AlMe3 adsorbed on α-quartz SiO2(0001) with 9.7 geminal silanols per nm², coverage 0.70 per nm², intact
functional: HSE06-D3//r2SCAN+rVV10
remark: the same calculation in r2SCAN+rVV10 missed its lab check; counts from the monomer, though the vapour can be largely dimers
adsorption energy (negative if bound): -1.01 eV